Crystal & Case & Theory & Remark & Quadrupole coupling C_Q of ¹⁷O [MHz] \\
\hline
a-InGaZnO$_{4}$ (cooling rate 3 K/ps) & O atom (bonded to 2 In and 1 Ga; 2.93 Å from the defect) at an O vacancy (charge 0; the missing O was bonded to 2 In and 1 Ga; nearest metals Ga at 1.5 Å, In at 1.8 Å, In at 2.4 Å, Zn at 3.2 Å and Zn at 3.2 Å) & HSE06 on r2SCAN geometries & such values missed their lab check; a learned potential made the glass & 4.22 \\